Computed values

optB88-vdW predicts that Ga2Al4N3As3 (Pmm2) has an electronic density of states near the Fermi level (within about 0.4 eV) of 0.075 states/eV per atom. PET-OMat-S+D3(BJ) (machine-learned potential) gives InMgRhTi (F-43m, #216) an E_form of -0.41 eV atom⁻¹. LDA gives ZrSe2 (R-3m) a min. optical phonon freq. at Γ (imag. as negative) of 119.0 1/cm. HSE06 predicts that CuIn4Ni (P4/mmm, #123) (under an applied pressure of 3 GPa) has a V/N of 19.6 Å^3/atom. LDA gives Al4AsNP2 (Pmm2, #25) a V/N of 17.5 Å^3/atom. r²SCAN predicts that SnGeSi6 (P-42m) has an E_form of 0.08 eV atom⁻¹. r²SCAN gives K2NiF4-type Ba2O4Zr (under biaxial strain of -1.5% in the (001) plane) a strain energy of 5.958 meV atom⁻¹ and an average in-plane stress (σxx + σyy)/2 (tensile > 0) of -3.881 GPa. PBEsol gives GaN4PZn2 (I-4, #82) a bulk modulus of 195 GPa. HSE06+D3(BJ) gives CCl2F2 (Fdd2, #43) (under an applied pressure of 1.5 GPa) a V/N of 17.7 Å^3/atom. r²SCAN gives Mn5Rh (P-62m, #189) an electronic density of states near the Fermi level (within about 0.2 eV) of 1.198 states/eV per atom. HSE06+BSE gives CuC2N3 (Cmcm) (+2% biaxial strain in the (010) plane) a binding energy of the first direct exciton of 0.854 eV, a lowest bright exciton energy of 3.272 eV and a n_BSE(589 nm) of 2.268. PBEsol predicts that Hg2MgSnTe4 (I-4, #82) has a V/N of 36.7 Å^3/atom. PBEsol predicts that F6MgSn (P312, #149) has a V/N of 12.7 Å^3/atom. r²SCAN gives CsNa2Bi (Pmmn) (-1% uniaxial strain along [010]) (remark: without LO-TO splitting) a highest Γ-point phonon frequency of 183 1/cm. HSE06 gives AgNiZn5 (P4/mmm, #123) (remark: doubtful: it includes the strain energy of another functional's geometry) an E_form of -0.05 eV atom⁻¹. PET-OMat-S (machine-learned potential) gives Ag3Pd (I4/mmm) (on the lattice of Ag3Cu) (remark: without LO-TO splitting) a highest Γ-point phonon frequency of 190 1/cm. mBEEF predicts that Ge3Pt4SiTi4 (P-43m, #215) has a mixing energy relative to TiPtGe and TiPtSi in the F-43m structure of -0.151 meV atom⁻¹. PET-OMat-S (machine-learned potential) gives BaCaGe2Zn2 (P-3m1, #164) a V/N of 24.9 Å^3/atom. PET-OMAD-S (machine-learned potential) predicts that rhombohedral CuO2Sc has a min. optical phonon freq. at Γ (imag. as negative) of 116.7 1/cm. PET-OMAD-S (machine-learned potential) gives GaV2 (I4/mmm, #139) a G_VRH of 63.70 GPa, a Young's modulus (Voigt–Reuss–Hill average) of 168.4 GPa, a C11 of 214.9 GPa, a C12 of 171.2 GPa, a C13 of 100.3 GPa and a C33 of 247.9 GPa. PBEsol predicts that tialite (Al2O5Ti) (under biaxial strain of +0.75% in the (100) plane) has a V/N of 10.3 Å^3/atom. r²SCAN gives ordered ZnS0.75Se0.25 (Cm, #8) a total (electronic + ionic) dielectric constant of 8.7. PBEsol gives BrH4IK6 (C2/m, #12) a total (electronic + ionic) dielectric constant of 7.9. rVV10 gives CdI6Pb2 (P-31m, #162) (under biaxial strain of -2.25% in the (0001) plane) a V/N of 40.1 Å^3/atom. PBEsol predicts that Rh4Ta3V (I4/mmm, #139) has a V/N of 14.9 Å^3/atom. PET-MAD-S 1.6 (machine-learned potential) gives Ba2Cu3S5 (Cmmm, #65) (under biaxial strain of +2% in the (001) plane) (remark: without LO-TO splitting) a highest Γ-point phonon frequency of 344 1/cm. HSE06 gives MnFeGa2 (P4/mmm) (remark: doubtful) a V/N of 14.5 Å^3/atom. PBEsol gives PtSiTi (P63mc, #186) (remark: without LO-TO splitting) a highest Γ-point phonon frequency of 346 1/cm. r²SCAN gives K2Li2O4Th (C2/m, #12) a total (electronic + ionic) dielectric constant of 10.0. SCAN gives BaSr3Al8 (P3m1) an electronic density of states near the Fermi level (within about 0.4 eV) of 0.468 states/eV per atom. HSE06+BSE gives Ca5B3O9F (Cm) (-1.5% uniaxial strain along [010]) a binding energy of the first direct exciton of 0.854 eV and a n_BSE(589 nm) of 1.753. r²SCAN+rVV10 gives CGe6Si (P3m1, #156) an electronic density of states near the Fermi level (within about 0.2 eV) of 0.061 states/eV per atom.